Computed values

Task: estimate the r2SCAN result for an H atom (neighbours In at 1.97 Å (which has 3 O), In at 2.07 Å (5 O); nearest O at 2.40 and 2.69 Å) at an O vacancy with one H 2.3 Å away (charge 0; as H on metal; the missing O was bonded to 2 In and 1 Ga; the metals nearest to the vacant site are Ga at 1.7 Å, In at 1.8 Å, In at 2.5 Å, Ga at 2.9 Å and Zn at 3.1 Å) in amorphous mixed oxide of indium, gallium and zinc in the atomic proportions 2:3:1 (remark: a learned potential made the glass; this form is never the stable one in HSE06).
Answer: net s spin on the atom (in its PAW sphere) 0.094 electrons